## MgO(111) hydroxylated to 13.1 bridging OH per nm², reaction OH* + EtSH → SEt* + H2O (surface group's replacement), 0.91 nm² cell
r²SCAN+rVV10 results
remark: the product isn't quite the equation's
length of the new Mg-S bond in the product: 2.87 Å